DFT results

HSE06+BSE run on lutetium hafnate [No. 12] finished: real part of the complex refractive index at 589 nm with excitonic effects = 1.967